Task: estimate the r2SCAN on r2SCAN+rVV10 geometries result for the adsorbed product of the step O-H* + GaEt3 → O-GaEt2* + C2H6 on hydroxylated wurtzite ZnO(0001) (5.6 bridging OH/nm²) (areal coverage of 0.92 per square nanometer) (remark: the slab has an unscreened polarization field; the product may have lower forms).
Answer: change in vacuum level on adsorption (after minus before) 1.05 eV

Task: estimate the DD-RSH-CAM result for the Na_Ti defect in anatase TiO2 (remark: this charge state isn't settled).
Answer: closest sodium–oxygen distance, charge state +3 1.99 angstrom, distance of the Na atom from the lattice site, charge +3 0.49 angstrom, closest sodium–oxygen distance, charge state 0 2.03 angstrom, distance of the Na atom from the lattice site, charge 0 0.20 angstrom, closest sodium–oxygen distance, charge state -2 2.13 angstrom and distance of the Na atom from the lattice site, charge -2 0.06 angstrom